1. GaSe (gallium selenide), sheet: DFT-LDA EA 4.04 eV
2. rock-salt CrN (Fm-3m): GGA-PBEsol (remark: not the ground state) calculated E<sub>g</sub> 0.00 eV
3. Rb2MnCu2Te4, (110) film, about 8 Å thick (on the ordered crystal's own axes): DFT-LDA net magnetization 0.34 μ_B/atom
4. Rb<sub>2</sub>ZrBr<sub>6</sub> (Fm-3m, cubic): GGA-PBEsol ΔE<sub>f</sub> -1.78 eV/atom